O3 adsorbed on bare Ag(111), coverage 0.87 per nm², intact by r²SCAN+rVV10 -> shortest O_ads–Ag_surf bond distance 2.20 Å, largest O-O bond length change upon adsorption 0.133 Å